crystal, system, functional, remark, result
zinc-blende GeSi, Ca_Si defect, r2SCAN, -, calcium Bader net charge at a total defect charge of +1 1.34 e; calcium Bader net charge at a total defect charge of 0 1.30 e; calcium Bader net charge at a total defect charge of -1 1.33 e; calcium Bader net charge at a total defect charge of -2 1.33 e
reaction Ti(CH3NCH2)(N(CH3)2)Cl2* → Ti(N(CH3)2)Cl2* + CH3NCH2* on Si-terminated C54-TiSi2(111), -, RPBE//rev-vdW-DF2, this method puts whole depositions too far uphill, ΔE of reaction with adsorbates at infinite separation -0.71 eV
gas-phase reaction Zn(C2H5)Br → Zn(C2H5) + Br, -, r²SCAN-D4//PBE0-D3(BJ), not checked against measurements, enthalpy of reaction at 298 K 394.7 kJ/mol
monoclinic hafnium oxide, "H_i–O_i complex, charge -1, C1 symmetry, local vibrational mode: the 3rd highest of 3, a bend or wag of H across its bond to O", RPBE at r²SCAN's lattice, may lie within the host's longitudinal optical band, mode frequency (harmonic) 839 cm⁻¹
polar o-phase (Pca21) ZrO2 (011) film with 8 layers of metal ions and vacuum on both sides, "polar axis c, bare, faces named by its polarization as cut", r²SCAN+rVV10, "not checked against measurements; the film left that phase as it relaxed, and what it became depends on the search", excess stress per surface in the direction of the 5.27 Å cell edge (positive values tensile) -4.01 N/m; excess stress per surface transverse to the 5.27 Å cell edge (positive values tensile) 8.88 N/m; excess shear stress per face along the 5.27 Å cell edge (absolute value) 0.02 N/m
CH3CHCH2 on CsCl-type RuSi(110) terminated by both Ru and Si, -, optB88-vdW//rev-vdW-DF2, the same calculation in rev-vdW-DF2 missed its lab check, adsorption energy E_ads (negative = bound) -0.89 eV; formation energy relative to CH4(g) and H2(g) 1.91 eV
Si(111) terminated with 1 ML H (one per top Si atom) and loaded with 5.2 HCl/nm², "removal of one surface atom as SiCl4(g), 1.15 nm² cell", r²SCAN+rVV10, "not checked against measurements; a rebuilt layer, which a real surface needn't reach; an upper bound", "removal energy at the easiest site found, with any ligands taken from the surface 1.48 eV"
polar orthorhombic (Pca21) HfO2 with Er on 6.25% of the cation sites and compensating vacancies on 1.56% of the O sites, "stress-free, one quasi-random Hf30Er2O63 cell, single domain, axis 1 the long one and 3 along the polarization as counted from fluorite", r2SCAN, not checked against measurements, piezoelectric tensor element e33 -1.20 C m⁻²; piezoelectric tensor element e31 -1.59 C m⁻²; piezoelectric tensor element e32 -1.38 C m⁻²; piezoelectric tensor element e15 -0.25 C m⁻²; piezoelectric tensor element e24 0.59 C m⁻²